First-principles data

MnNi3 (space group P63/mmc, hexagonal), (0001)-oriented surface, 4.0 Å film by PET-OMat-S (machine-learned potential) → surface energy 1.9 J/m²
GaMnNiRh (space group F-43m, cubic), (110)-oriented surface, 8.3 Å film by HSE03 (remark: doubtful: it includes the strain energy of another functional's geometry) → surface energy 1.7 J/m²
CoNi3 (space group R-3m, rhombohedral), (10-10)-oriented surface, 4.2 Å film by DFT-PBEsol → surface energy 2.7 J/m²
KNa2P (space group Pmmn, orthorhombic), (100)-oriented surface, 9.8 Å film by DFT (LDA) (remark: doubtful: it includes the strain energy of another functional's geometry) → surface energy 0.5 J/m²